Simulation summary

Compound & Case & Functional & Remark & ZPE-uncorrected reaction energy (electronic energies only) [eV] & Reaction free energy at 200 °C with each gas at 1 bar [eV] & Reaction free energy at 300 °C with each gas at 1 bar [eV] & Reaction free energy at 400 °C with each gas at 1 bar [eV] \\
\hline
the reaction Ru(tmm)(CO)3(g) + 7 N2O(g) → Ru(s) + 3 CO2(g) + 4 CO(g) + 3 H2(g) + 7 N2(g) & tmm: trimethylenemethane & r²SCAN+rVV10//rev-vdW-DF2 & this method missed its lab check, putting depositions too far uphill & -12.57 & -19.68 & -20.94 & -22.22 \\